[r2SCAN+rVV10] tetragonal ordered InAs0.2P0.8 in P-4m2, #115: magnetic moment = 0.00 μB per atom
[r²SCAN] tetragonal BaInAlSi in I4/mmm, #139: formation energy = -0.27 eV per atom
[r2SCAN+rVV10] Ru2VO7 in P2/c: calculated least direct gap = 0.20 eV
[r2SCAN+rVV10] CsBiMn4Te3 in Amm2: magnetic moment = 0.00 μB per atom
[r²SCAN] orthorhombic HfAl3Si in Cmcm, #63: density = 5.44 g/cm³, energy above competing phases = 59 meV/atom, cohesive energy = 4.65 eV/atom, states at Fermi level = 0.27 per eV per atom
[r²SCAN] monoclinic K2VO(SeO4)2 in Cc, #9: bulk modulus = 29 GPa
[r2SCAN+U] NiIr2O5 in Pnnm (remark: the magnetic order is undecided): magnetic moment = 0.00 μB per atom
[r2SCAN+U] monoclinic copper oxysulfate in C2/c, #15: bulk modulus = 118 GPa
[r²SCAN] triclinic zinc pyrovanadate in P-1, #2: calculated least direct gap = 2.83 eV
[r²SCAN] monoclinic InZrTaN4 in C2/m, #12: volume = 13.2 Å³ per atom
[r2SCAN+U] Mg6Mo2O9 in P-1: shear modulus = 113 GPa, Young's modulus = 275 GPa
[DD-RSH-CAM] monoclinic aluminium phosphate in Cm, #8: calculated excess of the least direct gap over the band gap by DD-RSH-CAM = 0.48 eV
[r²SCAN] tetragonal BaCu2S2 in I4_1/amd, #141: bulk modulus = 42 GPa
[r²SCAN] tetragonal FeV2O4(110) slab: work function = 3.44 eV
[r2SCAN+U+rVV10] trigonal Mn ferrite in P-3m1, #164: largest atomic moment = 4.09 μB, magnetisation = 0.00 T, lead of parallel spins over the best other order = -214.6 meV per magnetic atom; vs expt.: MnFe2O4 (spinel, Fd-3m): ordered moment 4.6 μB (for Mn, 4.2 K, tetrahedral A-site average, about 81% Mn, rest Fe, neutron diffraction), saturation magnetisation 0.5 T (293 K)
[r²SCAN] Co6Pd2B in P4/mmm: shear modulus = 58 GPa, Young's modulus = 158 GPa